CaGaSn in P6_3/mmc, hexagonal, (0001) face | r²SCAN | specific surface energy: 0.76 J/m2
Sr3InCrO6 in R-3c, rhombohedral | r²SCAN | mass density: 5.77 g/cm3 | decomposition energy ΔE_d (compound minus competing phases): -37 meV per atom | cohesive energy: 5.26 eV atom⁻¹
Au2Cd3 in P-3m1, (10-10) surface | r²SCAN | E_vac − E_F: 4.03 eV
HoSeBr in Pmmn | HSE06+D3 | mass density: 6.21 g/cm3 | decomposition energy ΔE_d (compound minus competing phases): 29 meV per atom